Calculated properties

crystal, space group, method, remark, result
Bi2CaAg4, C2/m, PET-MAD-S 1.6 (machine-learned potential), -, lowest optical phonon at the zone centre (negative if imaginary) 32.95 cm⁻¹
LaScH2ClI3, P3m1, MACE-MPA-0+D3(BJ) (machine-learned potential), -, lowest optical phonon at the zone centre (negative if imaginary) 15.49 cm⁻¹
ordered Zn0.5Hg0.5S0.25Se0.75, P3m1, PBEsol, -, lowest optical phonon at the zone centre (negative if imaginary) 23.71 cm⁻¹
BC8 Ge, -, r²SCAN, -, lowest optical phonon at the zone centre (negative if imaginary) 90.54 cm⁻¹
WPd3, P4/mmm, MACE-MPA-0 (machine-learned potential), -, lowest optical phonon at the zone centre (negative if imaginary) 90.24 cm⁻¹
FeNbAs, P-62m, LDA, not the ground state, lowest optical phonon at the zone centre (negative if imaginary) 83.03 cm⁻¹
CdLi4N2, C2/m, LDA, -, lowest optical phonon at the zone centre (negative if imaginary) 158.5 cm⁻¹
Ti2MgHfP2, I4mm, SevenNet-0 (machine-learned potential), -, lowest optical phonon at the zone centre (negative if imaginary) 106.9 cm⁻¹
CsLaSeTe, R3m, PBEsol, -, lowest optical phonon at the zone centre (negative if imaginary) 52.15 cm⁻¹; mean electronic relative permittivity 5.987; long-wavelength refractive index (mean over directions) 2.447; birefringence (extraordinary less ordinary index) -0.302
PAuF6, Fm-3m, SevenNet-l3i5 (machine-learned potential), -, lowest optical phonon at the zone centre (negative if imaginary) -52.85 cm⁻¹
Sn3In2Cu3, R-3m, HSE06, doubtful: it relaxed to a cell whose proportions differ from the given one's by over 8%, lowest optical phonon at the zone centre (negative if imaginary) -60.47 cm⁻¹
Cu3Ba2O5, Immm, SevenNet-0 (machine-learned potential), -, lowest optical phonon at the zone centre (negative if imaginary) 56.99 cm⁻¹